{"formula": "melt-quenched amorphous Hf–Al–Ba–O (28.5 at.% Hf, 4.2 at.% Al, 2.1 at.% Ba and 65.3 at.% O)", "xc": "r2SCAN+rVV10", "remark": "a learned potential made the glass", "density [g/cc]": 8.585, "modulus of elasticity [GPa]": 137, "mean coordination of the cations": 6.30, "average bond length d_avg [angstrom]": 2.139, "formation energy per atom (E_form) [eV atom⁻¹]": -3.66}